glassy InGaZnO₄, In atom (bonded to 6 O; 3.35 Å from the defect) at an O vacancy (charge +2; the missing O was bonded to 3 In and 1 Ga; nearest metals Ga at 2.1 Å, In at 2.3 Å, In at 2.4 Å, In at 2.5 Å and Zn at 3.1 Å)
functional: HSE06 on r2SCAN geometries
remark: such values missed their lab check, which had only other elements; a learned potential made the glass; includes a lasting rearrangement of the glass
¹¹⁵In nuclear quadrupole coupling constant (C_Q): 212 MHz